KZnScSe3 (No. 11) by r2SCAN meta-GGA -> optical permittivity ε_opt 5.50
Sr2O(CN2) (No. 166) by HSE06 hybrid DFT -> calculated VBM–CBM gap 4.91 eV
VMoC2 (P63/mmc) by r2SCAN meta-GGA -> mass density 7.39 g/cm^3, energy relative to the most stable decomposition products 93 meV/atom, cohesive energy Ec 6.67 eV/atom, density of states at the Fermi level 0.42 per eV per atom
RaHfSeS2 (Ima2) by HSE06 hybrid DFT -> calculated smallest valence-to-conduction band separation at the same k-point 1.49 eV
YVO4 (No. 141), temperature: 600 by Boltzmann equation in PET-MAD, on a structure that the potential relaxed and DFT didn't -> directionally averaged lattice contribution to the thermal conductivity at 600 K (MLFF + BTE) 4.66 W/(m K), lattice thermal conductivity along the most conductive direction at 600 K from the Boltzmann transport equation with a machine-learned potential 6.50 W/(m K), lattice thermal conductivity along the least conductive direction at 600 K (BTE, machine-learned potential) 3.74 W/(m K), κph anisotropy ratio (max/min, 600 K, MLFF + BTE) 1.74, orientation-averaged phonon thermal conductivity at 600 K excluding phonon-isotope scattering (BTE with MLIP force constants) 4.66 W/(m K), mean relative phonon linewidth at 600 K (BTE, machine-learning potential) 3.9 %
KMgRhF6 (P312) by G₀W₀@r2SCAN -> calculated minimum direct gap minus fundamental gap from G0W0, excluding exciton binding 0.02 eV
HgHfCl4 (No. 15) by optB86b-vdW -> cell volume per atom 30.9 Å³/atom
BaSe2 (No. 15) by r2SCAN+rVV10 -> calculated Kane energy EP of the lowest direct interband transition 0.00 eV
AcCuO3 (Pm-3m) by r2SCAN meta-GGA -> largest atom-resolved magnetic moment 0.66 μB, saturation magnetisation μ_0M_s 0.00 T, abs((N_↑ − N_↓)/(N_↑ + N_↓)) at EF 0.0 %, ferromagnetic stabilization energy relative to the lowest competing magnetic order -43 meV per magnetic atom
K2IrC2 (No. 164) by r2SCAN+rVV10 -> width of the hyperbolic energy window 2.86 eV, perceptual lightness L* 71
ScIn3Br6 (No. 148), gap: HSE06, wavelength: 589, thickness: 500 by r2SCAN with independent particles and HSE06's gap, where absorption reaches 1 per μm (remark: by direct transitions alone, 0.31 eV above the indirect gap) -> E(α = 1 μm⁻¹) 3.13 eV
Zn4TeCl6 (No. 216) by HSE06 hybrid DFT -> calculated smallest valence-to-conduction band separation at the same k-point 4.58 eV, calculated energy gap including spin-orbit interaction 4.40 eV